Simulation summary

Ti2MoNi [P4/mmm] was studied in DFT (PBEsol), where its volume per atom equals 14.2 Å³/atom. Within r2SCAN meta-GGA, the (100) face of InK3Br4 [I4/mmm, no. 139] (film thickness 6.5 Å) is found to have an electron affinity χ of 1.29 eV. Within MS0, the (100) face of IrUSi3 [I4mm, no. 107] (film thickness 4.1 Å) is found to have a work function of 4.68 eV. GaIn7Se5S3 [Pm, no. 6] was studied in SevenNet-0+D3(BJ) (machine-learned potential), where its formation energy per atom equals -0.54 eV/atom.